{"compound": "hydroxylated monoclinic HfO2 (-111) facet with 2.3 terminal OH and 2.3 μ-OH groups per nm²", "system": "surface Hf atom (bonded to 6 O; 2.1 Å below the adsorbate-free surface's top heavy atom) beside reacted Ta(NtBu)(NEt2)3 (turned into C16H40N4Ta (with H from the slab, on O)), coverage 0.57 per nm²", "method": "PBEsol ΔSCF on r²SCAN+rVV10 geometries", "remark": "its lab check passed, but had no case like this; other products may be lower; less sure, as electrons probably drifted into a level that the hole pulls down; less sure for a transition metal in a compound", "core-level Hf 4f7/2 binding-energy shift (relative to the substrate's own line) [eV]": 0.08}